RbHf3N4 (P-6m2); a learned potential, on slabs that it relaxed and DFT didn't; share of the equilibrium shape on its main form of face, from slabs that a learned potential relaxed and DFT didn't: 57 %; elongation of the equilibrium shape, from slabs that a learned potential relaxed and DFT didn't: 1; sphericity of the equilibrium shape, from slabs that a learned potential relaxed and DFT didn't: 0.76
molybdenum aluminum silicide (MoAlSi) (#43); r²SCAN; computed band gap: 0.00 eV
Hf2LuO5I (#14); r²SCAN; density: 8.86 g/cm³; energy above competing phases: 32 meV/atom; cohesive energy: 7.09 eV/atom
lithium titanium nitride (Li2Ti4N5) (#164); r²SCAN; shear modulus: 51 GPa; Young's modulus: 127 GPa
PaB2C (#65); r²SCAN; net magnetic moment: 0.00 μB per atom
MgNa2SiTe4 (#7); HSE; net magnetic moment: 0.00 μB per atom
LiMg2Pd2 intermetallic (#139), (001) facet; learned potential, on a structure that it relaxed and DFT didn't; adsorption energy of H by a learned potential, on a structure that it relaxed and DFT didn't: 0.09 eV; adsorption energy of CO by a learned potential, on a structure that it relaxed and DFT didn't: -0.22 eV; adsorption energy of H less that of CO by a learned potential, on a structure that it relaxed and DFT didn't: 0.31 eV
TiAuGa2 (P4/mmm), (101) surface; r²SCAN; work function: 4.35 eV
TeO3 (R-3c), (11-26) surface; r²SCAN; surface energy: 1.34 J/m²
GeSeS (P-1), S vacancy; the study of a defect in HSE06 (with r²SCAN+rVV10's lattice and size correction); defect's donor level by HSE06, below the conduction-band bottom: 2.26 eV; defect's acceptor level by HSE06, above the valence-band top: 2.11 eV; distance of the anion vacancy's deepest level from a band edge, by HSE06: 0.38 eV
MoGaTe2S (#160); HSE; computed band gap: 1.38 eV
Mg7MnScGa8Al7O32 (P1); r²SCAN (remark: the magnetic order is undecided); largest atomic moment: 3.94 μB